Computed values

When O on N's site next to Y on Al's site in wurtzite AlN (P63mc) (charge -1) is calculated with r2SCAN meta-GGA (remark: such values missed their lab check), the N 1s binding energy shift relative to defect-free bulk in the initial-state approximation (single atom 2.6 Å from the defect centre) is -1.04 eV, the initial-state N 1s core-level shift (CLS) in binding energy vs. pristine bulk, mean over 2 atoms 3.0 Å from the defect centre is -0.91 eV, the initial-state N 1s core-level shift (CLS) in binding energy vs. pristine bulk, mean over 2 atoms 3.1 Å from the defect centre is -0.98 eV, the N 1s binding energy shift relative to defect-free bulk in the initial-state approximation (single atom 3.3 Å from the defect centre) is -0.28 eV, the initial-state N 1s core-level shift (CLS) in binding energy vs. pristine bulk, mean over 2 atoms 3.5 Å from the defect centre is -0.24 eV and the N 1s binding energy shift relative to defect-free bulk in the initial-state approximation (single atom 4.5 Å from the defect centre) is -0.63 eV.
When B on Ga's site next to interstitial Li in wurtzite GaN (P63mc) (charge +1) is calculated with r2SCAN meta-GGA (remark: such values missed their lab check), the N 1s binding energy shift relative to defect-free bulk in the initial-state approximation (single atom 1.5 Å from the defect centre) is 0.67 eV, the initial-state N 1s core-level shift (CLS) in binding energy vs. pristine bulk, mean over 2 atoms 1.7 Å from the defect centre is 0.76 eV, the N 1s binding energy shift relative to defect-free bulk in the initial-state approximation (single atom 2.6 Å from the defect centre) is 0.64 eV, the initial-state N 1s core-level shift (CLS) in binding energy vs. pristine bulk, mean over 2 atoms 2.8 Å from the defect centre is 0.57 eV and the N 1s binding energy shift relative to defect-free bulk in the initial-state approximation (single atom 3.1 Å from the defect centre) is 0.48 eV.